When potassium metatitanate (Cmcm) (temperature: 300) is calculated with Boltzmann equation in PET-MAD (on a structure that the potential relaxed and DFT didn't), the isotropic average of the lattice thermal conductivity κl at room temperature from MLP-based BTE calculations is 2.70 W/(m·K), the κL along the highest-κL direction (BTE, MLIP, 300 K) is 4.80 W/(m·K), the lowest directional lattice thermal conductivity at room temperature from the Boltzmann transport equation with a machine-learning interatomic potential is 1.50 W/(m·K), the max-to-min anisotropy ratio of the phonon thermal conductivity at room temperature from BTE calculations with a machine-learned force field is 3.14, the orientation-averaged phonon thermal conductivity at room temperature excluding phonon-isotope scattering (BTE with MLIP force constants) is 2.70 W/(m·K) and the mean ratio of phonon linewidth to phonon frequency at room temperature from the Boltzmann equation with MLIP force constants is 4.7 %. We ran DFT-r2SCAN on Li₂Pt (P3̄m1) and found that its magnetic moment per atom is 0.00 μB per atom. When zirconium(III) chloride (C2/m) (temperature: 600, bands: hse06, doping: 20) is calculated with Boltzmann transport at a constant relaxation time (r2SCAN's bands fitted to HSE06's, with spin-orbit coupling), the Seebeck coefficient at 600 K and an electron concentration of 10²⁰ cm⁻³ in the constant relaxation time approximation is -326 μV/K, the electron m*_cond at n = 10²⁰ cm⁻³ and 600 K is 2.89 m_0, the complexity factor (n-type, 10²⁰ carriers/cm³, 600 K) is 1.0, the maximum n-type power factor at 600 K (τ = 10 fs) is 16.5 μW/(cm K²), the peak thermoelectric power factor (PF) for electrons along the most favorable axis at 600 K with a constant relaxation time of 10 fs is 30.7 μW/(cm K²) and the thermoelectric power factor (PF) anisotropy ratio, best/worst axis, with electron doping optimized for the best axis (T = 600 K) is 8.5. When CaZn₂As₂ (P3̄m1) is calculated with GW (G0W0@r2SCAN), the calculated energy band gap is 1.45 eV. When LuRhC₂ (Amm2) is calculated with DFT-r2SCAN, the magnetic moment per atom is 0.00 μB per atom. We ran DFT-r2SCAN on LiRh₂In (Fm3̄m) and found that its ΔHf is -0.34 eV atom⁻¹. We ran r2SCAN, averaged at 300 K on MoTe₄Br (P1̄) and found that its average hole effective mass is 0.96 m_0. We ran DFT-r2SCAN on Ca2GaGe (Amm2) and found that its cell volume per atom is 25.4 Å^3/atom. We ran DD-RSH-CAM with spin-orbit coupling on α-strontium monouranate and found that its calculated Eg^dir − Eg (DD-RSH-CAM) is 0.31 eV. We ran DFT-r2SCAN on NaTCM (P6₃22) and found that its ΔHf is 0.17 eV atom⁻¹. We ran DFT-r2SCAN on O3-NaScO₂ and found that its density ρ is 3.56 g/cm³, its signed distance to the hull of all other phases (positive above) is -195 meV per atom and its cohesive energy Ec is 5.81 eV atom⁻¹. When ScO(OH)·H2O (P21) is calculated with r2SCAN+D4, the cell volume per atom is 9.3 Å^3/atom. We ran DFT-r2SCAN on LiOsP (P4/nmm) and found that its density ρ is 8.18 g/cm³, its signed distance to the hull of all other phases (positive above) is 5 meV per atom, its cohesive energy Ec is 4.91 eV atom⁻¹ and its DOS(EF) is 0.25 per eV per atom. When calcite-type gallium orthoborate is calculated with DFT-r2SCAN, the effective mass of electrons is 0.59 m_0. We ran DFT-r2SCAN on WB₂O₆ (C2) and found that its magnetic moment per atom is 0.00 μB per atom. We ran r2SCAN+rVV10 on SnBrF (Aem2) and found that its density ρ is 5.27 g/cm³, its signed distance to the hull of all other phases (positive above) is 14 meV per atom and its cohesive energy Ec is 3.59 eV atom⁻¹. We ran r2SCAN+rVV10 on Cs₃ScGe₃Cl₁₂ (R3m) and found that its lowest zone-center optical phonon frequency is 27 cm-1, its highest zone-centre vibrational frequency including the LO shift is 330 cm-1 and its mean wavenumber of the polar vibrational modes is 76 cm-1. We ran DFT-PBE on ScPtSi (Pnma) and found that its magnetic moment per atom is 0.00 μB per atom. When BiAuO₂ (C2/c) is calculated with DFT-r2SCAN, the electronic contribution to the dielectric constant is 6.69. When Nb₂PTe₂ (R3̄m) is calculated with r2SCAN+rVV10, from the Fermi surface, the mean plasma frequency is 3.48 eV. We ran DFT-r2SCAN on BeO (Pbca) and found that its density ρ is 2.92 g/cm³, its signed distance to the hull of all other phases (positive above) is 23 meV per atom and its cohesive energy Ec is 6.27 eV atom⁻¹. In the lab, BeO (P63mc) shows a density of 3 g/cm³ (fiber) and a cohesive energy of 6.09 eV per atom. We ran LDA against the same mixture on TaNBr (Pmmn) (compare: mixture) and found that its formation energy with respect to competing phases (LDA) is 34 meV per atom. We ran DFT-HSE06 on BaPb₂S₃ (I4/mmm) and found that its ΔHf is -1.13 eV atom⁻¹. We ran r2SCAN+rVV10 on ZrOS (P213) and found that its dn_avg/dP is 3.04 10⁻³ per GPa, its maximum stress-optic coefficient is 7.22 per TPa, its maximum acousto-optic figure of merit M2 for longitudinal waves is 2.59 10⁻¹⁵ s³/kg and its largest Brillouin scattering figure of merit n⁷p²/ρv is 130 10⁻⁹ m² s/kg. We ran DFT-r2SCAN on Na₂TlBO₃ (Pmmn) and found that its optical dielectric constant calculated with r2SCAN is 3.65. When Ca₂MgRh₅Si₂ (P4/mbm) is calculated with a learned potential, at 300 K with vibrations, on a structure that the potential relaxed and DFT didn't, the vibrationally corrected equilibrium volume at room temperature (machine learning interatomic potential) is 16.24 Å^3/atom. We ran DFT-r2SCAN on SbIF2 (Amm2) and found that its calculated Kane parameter Ep for the transition across the lowest direct bandgap is 9.96 eV. We ran DFT-r2SCAN on NaLiTl (Cmcm) and found that its ΔHf is -0.17 eV atom⁻¹. When NaCaGaAs₂ (Cmc2₁) is calculated with DFT-HSE06, the calculated direct band gap is 0.86 eV and the density ρ is 4.14 g/cm³. We ran DFT-r2SCAN on La2ThO5 (R-3m) and found that its ΔHf is -3.87 eV atom⁻¹. When Sc₂SnSe₄ (Pnma) is calculated with a learned potential, harmonic, on a structure that the potential relaxed and DFT didn't, the lowest Γ-point optical phonon frequency from a machine-learned potential (negative if imaginary) is 22 cm-1, the MLIP highest zone-center phonon frequency without the non-analytical correction is 302 cm-1, the lowest phonon frequency at cell-doubling wavevectors from a machine-learning potential (negative if imaginary) is 20 cm-1, the frequency of the most unstable phonon mode with a machine-learned interatomic potential (negative, or 0 if all modes are stable) is 0 cm-1, the maximum phonon frequency (machine-learning potential) is 316 cm-1 and the ⟨ωph⟩ (ML potential) is 147 cm-1. When BaAgP (P6₃/mmc) is calculated with r2SCAN+rVV10, the total (electronic + ionic) dielectric constant is 21.0.